SiO2(101) (α-cristobalite, single SiOH: 4.9 nm⁻²), C atom (in a molecule with no bond to the surface; bonded to 3 H and N; one of 4 alike) of intact adsorbed Zr(NEtMe)4, θ = 0.61 nm⁻² / HSE06 ΔSCF on r2SCAN+rVV10 geometries (remark: not checked against measurements; at best metastable, as a reacted form is lower) / core-level C 1s binding-energy shift (relative to C bonded to 3 H and N in gaseous Zr(NEtMe)4, a mean over 4 such atoms) 0.08 eV